DFT results

Within LDA (VWN), the (010) surface of RuIrO4 in Cmmm (6.3 Å film) is found to have a calculated band-gap energy of 0.00 eV.

A Zr_Sr center in SrSb2 in P21/m, #11 (1 in 8) was studied in PBEsol, where its energy of substitution equals 1.24 eV.

Within PBEsol, a (110) slab of MnRu2Sn in Fm-3m, #225 (6.5 Å film) (remark: not the ground state) is found to have an electronic density of states near the Fermi level (within about 0.2 eV) of 0.986 states/eV per atom and a highest spin moment of any atom of 3.450 μ_B.

Within SevenNet-0+D3(BJ) (machine-learned potential), K5H3F2 in C2/m, #12 is found to have a modulus of rigidity (Hill average) of 12.25 GPa, a Young's modulus E in the Hill approximation of 31.57 GPa, a VRH Poisson's ratio of 0.289, a polycrystalline P-wave velocity of 4.646 km/s, a polycrystalline transverse sound velocity of 2.531 km/s and a θD from elastic constants of 306.9 K.

A (100) slab of MgLaPdSi2 in I-4m2, #119 (10.4 Å film) was studied in r2SCAN+D3(BJ)-ATM+SOC, where its calculated band-gap energy equals 0.00 eV.

In6GaSn2 in C2/m, #12 was studied in PBEsol, where its volume per atom equals 25.0 Å³ per atom.

Within PBEsol, Hf3CP in Cmcm is found to have a volume per atom of 15.5 Å³ per atom.

The (100) surface of WTiSiGe3 in C2 (4.2 Å film) was studied in r2SCAN, where its electronic density of states near the Fermi level (within about 0.2 eV) equals 0.521 states/eV per atom.